DFT results

Calculations on TiHfSi (P63/mmc) with DFT (PBEsol) yield a crystal density of 8.696 g/cm3, a mean nearest-neighbor separation of 2.656 Å, a lattice parameter a of 4.489 Å, a lattice parameter c of 5.568 Å and a mean distance between the titanium site and the 3 closest atoms of 2.592 Å.
Calculations on TiNbSi<sub>2</sub> (Cmmm, no. 65) with DFT (PBEsol) yield a crystal density of 5.493 g/cm3, a mean nearest-neighbor separation of 2.567 Å, a lattice parameter a of 3.550 Å, a b-axis lattice constant of 4.465 Å, a lattice parameter c of 7.512 Å and a mean distance between the niobium site and the 12 closest atoms of 2.806 Å.
Calculations on GaCu<sub>2</sub>ScO<sub>4</sub> (P312, no. 149) with DFT (PBEsol) yield a crystal density of 5.418 g/cm3, a mean nearest-neighbor separation of 1.883 Å, a lattice parameter a of 5.342 Å and a lattice parameter c of 11.38 Å.
With DFT (PBEsol), we obtain for ordered MnSe<sub>0.5</sub>Te<sub>0.5</sub> (R-3m, no. 166) a crystal density of 6.445 g/cm3, a mean nearest-neighbor separation of 2.684 Å, a lattice parameter a of 3.859 Å, a lattice parameter c of 18.97 Å and a mean distance between the selenium site and the 6 closest atoms of 2.633 Å.
When BaPbO3 (Pm-3m) is measured, the density is 8.3 g/cm³ (perovskite) and a = 4.273 Å (cubic perovskite). Calculations on cubic BaPbO3 (Pm-3m) with DFT (PBEsol) yield a crystal density of 8.289 g/cm3, a mean nearest-neighbor separation of 2.320 Å, a lattice parameter a of 4.284 Å and a mean distance between the lead site and the 6 closest atoms of 2.142 Å.
With DFT (PBE), we obtain for Li<sub>6</sub>SiWO<sub>8</sub> (P-42m, no. 111) a crystal density of 2.072 g/cm3, a mean nearest-neighbor separation of 1.840 Å, a lattice parameter a of 5.254 Å, a lattice parameter c of 11.08 Å and a mean distance between the O site and its first-shell neighbors of 1.926 Å.
Calculations on TaSbO<sub>5</sub> (I4mm, no. 107) with DFT (PBE) yield a crystal density of 4.795 g/cm3, a mean nearest-neighbor separation of 1.914 Å, a lattice parameter a of 5.335 Å, a lattice parameter c of 9.315 Å and a mean distance between the antimony site and the 5 closest atoms of 1.934 Å.
Calculations on CrFeZnTl (P4mm) with DFT (PBE) (remark: not the ground state) yield a crystal density of 9.743 g/cm3, a mean nearest-neighbor separation of 2.675 Å, a lattice parameter a of 3.260 Å and a mean distance between the thallium site and the 14 closest atoms of 3.005 Å.
As measured, ZnSiO3 (ilmenite, R-3) has a density of 5.253 g/cm³ (X-ray density, powder X-ray diffraction). Calculations on ZnSiO3 (C2/m) with PBE+D3(BJ) yield a crystal density of 4.429 g/cm3, a mean nearest-neighbor separation of 1.710 Å, a lattice parameter a of 13.20 Å, a b-axis lattice constant of 2.899 Å, a lattice parameter c of 5.612 Å and a β (conventional cell) of 98.88 degrees.
In the lab, ClF3 (solid, Pnma) shows a density of 2.53 g/cm³ (153 K). Calculations on ClF<sub>3</sub> (chlorine trifluoride) (Cmc2<sub>1</sub>, no. 36) with rev-vdW-DF2 yield a crystal density of 2.524 g/cm3, a mean nearest-neighbor separation of 1.720 Å, a lattice parameter c of 6.190 Å and a mean distance between the chlorine site and the 2 closest atoms of 1.689 Å.
Calculations on MoNbS<sub>3</sub>Se (P3m1, no. 156) with PBE+D3(BJ) yield a crystal density of 5.447 g/cm3, a mean nearest-neighbor separation of 2.453 Å, a lattice parameter a of 3.257 Å, a lattice parameter c of 12.08 Å and a mean distance between the molybdenum site and the 6 closest atoms of 2.471 Å.
With PBE+D3(BJ), we obtain for AuErH<sub>2</sub>F<sub>2</sub> (R3m, no. 160) a crystal density of 7.629 g/cm3, a mean nearest-neighbor separation of 2.065 Å, a lattice parameter a of 3.462 Å, a lattice parameter c of 25.42 Å and a mean distance between the erbium site and the 7 closest atoms of 2.144 Å.
With rev-vdW-DF2, we obtain for ordered Zr<sub>0.5</sub>Ti<sub>0.5</sub>Te<sub>2</sub> (P-3m1, no. 164) a crystal density of 6.381 g/cm3, a mean nearest-neighbor separation of 2.839 Å, a lattice parameter a of 3.848 Å, a lattice parameter c of 13.18 Å and a mean distance between the zirconium site and the 6 closest atoms of 2.892 Å.
Calculations on Pt2Ge (Pnma) with DFT (PBEsol) yield a crystal density of 16.71 g/cm3, a mean nearest-neighbor separation of 2.452 Å, a lattice parameter a of 6.709 Å, a b-axis lattice constant of 3.406 Å, a lattice parameter c of 8.048 Å and a mean distance between the platinum site and the 13 closest atoms of 2.897 Å.
Measurements on AlSb (F-43m) find a density of 4.26 g/cm³ (300 K) and a = 6.135 Å (zinc blende). With DFT (PBEsol), we obtain for AlSb (aluminum antimonide) (F-43m, no. 216) a crystal density of 4.233 g/cm3, a mean nearest-neighbor separation of 2.666 Å, a lattice parameter a of 6.157 Å and a mean distance between the antimony site and the 4 closest atoms of 2.666 Å.
With PBE+D3(BJ), we obtain for Zr<sub>2</sub>Cd<sub>2</sub>P<sub>3</sub>Cl<sub>3</sub> (C2/m, no. 12) a crystal density of 4.488 g/cm3, a mean nearest-neighbor separation of 2.576 Å, a lattice parameter a of 17.80 Å, a b-axis lattice constant of 3.747 Å, a lattice parameter c of 6.765 Å and a β (conventional cell) of 95.82 degrees.